Calculated properties

[HISS] interstitial H near SiO2 on the (0001)/(000-1) faces of 4H-SiC, model 3, 2.0 Å into the amorphous SiO2 from interface 2, the C face, (000-1), of 4H-SiC against SiO2, bonded to 1 C at charge +1, bonded to 1 C at charge -1 (remark: one site in one model; shallow levels aren't counted; includes a wider rearrangement of the stack; its depth differs with its charge): stable charge with the Fermi level at the VBM of 4H-SiC = 1 e, stable charge with the Fermi level at the CBM of 4H-SiC = -1 e
[HISS] interstitial carbon near the 4H-SiC(0001)/Al2O3 interface, depth 0.5 Å in the amorphous Al2O3 from interface 2 with the C-face (000-1) 4H-SiC, bonds to 1 C and 3 Si when charged +2, to 2 Al, 1 C and 1 Si when charged -4 (remark: one site in one model; shallow levels aren't counted; includes a wider rearrangement of the stack; involves a charge that breaks a bond of the interface's own; the defect moves or rebonds away from this site; its depth differs with its charge): stable charge with the Fermi level at the VBM of 4H-SiC = 2 e, stable charge with the Fermi level at the CBM of 4H-SiC = -4 e